| formula | space group | system | method | remark | result |
|---|---|---|---|---|---|
| hexagonal Hf₂GaC | P6₃/mmc, hexagonal | (11-20) surface, film thickness 8.1 Å | r2SCAN+SOC | - | computed bandgap energy 0.00 eV |
| trigonal Rh₇Ni₂ | P-31m, trigonal | - | r2SCAN+rVV10 | - | atomic volume 13.1 Å3/atom |
| cubic MnCr₂Se₄ | Fd-3m, cubic | neutral interstitial O atom (Oᵢ), 28-atom cell, chemical potentials of the pure elements | r²SCAN | - | formation energy -0.42 eV |
| HfTi3N | Pmn21 | neutral N vacancy, 30-atom cell | PBEsol | - | mean density of states in a window of roughly ±0.4 eV centred on EF 0.914 states/eV per atom |
| cubic MgTiZn₂ | Fm-3m, cubic | (110) surface, film thickness 8.9 Å | HSE06 | - | WF 4.32 eV |
| orthorhombic Ga₇P₃As₄ | Imm2, orthorhombic | Ga-site Be (Be(Ga)) (site 4 of 7), on 1 of 14 sublattice sites | r²SCAN | - | ΔE_sub 0.96 eV |
| tetragonal TiCo₈ | I4/mmm, tetragonal | neutral Ti-on-Co antisite (Ti(Co)) (next to 10 Co and 2 Ti), 27-atom host supercell, Ti-rich regime | MACE-MPA-0 (machine-learned potential) | - | formation energy -0.58 eV |
| orthorhombic Ca₅Pd₂Ge | Fmmm, orthorhombic | Pd-site Ni (Ni(Pd)), on 1 of 8 sublattice sites | PBEsol | - | ΔE_sub 1.29 eV |
| hexagonal Mn₃Cu₄Ge₂ | P-62m, hexagonal | - | LDA | - | mean density of states in a window of roughly ±0.4 eV centred on EF 0.649 states/eV per atom; spin polarisation of the electronic states near the Fermi level -35.91 %; maximum local spin moment 2.884 μ_B |
| orthorhombic RbKAu₂ | Amm2, orthorhombic | (110) surface, film thickness 10.0 Å | LDA | - | ionization potential 3.47 eV |
| rhombohedral Mn₃Co₃Si₂ | R3m, rhombohedral | (11-20) surface, film thickness 9.8 Å | r²SCAN | - | mean density of states in a window of roughly ±0.2 eV centred on EF 0.289 states/eV per atom; spin polarisation of the electronic states near the Fermi level 63.72 %; maximum local spin moment 3.939 μ_B |
| tetragonal Cu₂ZnAlTe₄ | I-42m, tetragonal | - | HSE06 | - | mean density of states in a window of roughly ±0.4 eV centred on EF 0.382 states/eV per atom |
| MnAu2Zn | Fm-3m | - | r2SCAN+rVV10 | - | mean density of states in a window of roughly ±0.2 eV centred on EF 0.339 states/eV per atom; ⟨vF⟩ 10.46 10⁵ m/s; spin polarisation of the electronic states near the Fermi level -23.18 %; maximum local spin moment 4.224 μ_B |
| tetragonal B₃As₂Sb | I-4m2, tetragonal | As-site Ge (Ge(As)), on 1 of 10 sublattice sites | WC | doubtful: it includes the strain energy of another functional's geometry | ΔE_sub 0.73 eV |
| tetragonal NpRu₂Si₂ | I4/mmm, tetragonal | (100) surface, film thickness 8.2 Å | PBEsol | - | mean density of states in a window of roughly ±0.2 eV centred on EF 2.088 states/eV per atom; spin polarisation of the electronic states near the Fermi level 72.42 % |
| HfZr3Zn8 | P3m1 | - | optB88-vdW | - | mean density of states in a window of roughly ±0.4 eV centred on EF 0.972 states/eV per atom |